Calculated properties

Crystal, Space group, System, Theory, Remark, Result
Ba2ZrSnO6, #225, -, r2SCAN, doubtful: it includes the strain energy of another functional's geometry, formation energy -3.04 eV/atom
SO6I2, #15, "sheet, 1 layer", PBE+D3(BJ), -, mean electron effective mass 0.39 m_e
CoPdSi2(1 0 0) surface, #4, 13.9 Å film, PBE, -, mean distance to the nearest neighbour 2.384 Å; distance between the film's outermost nuclei 12.38 Å; shortest distance between two atoms 2.301 Å
Hf2Si3C5, #156, -, mBJ, -, calculated widest gap near the Fermi level 1.884 eV; calculated gap between filled and empty levels 1.884 eV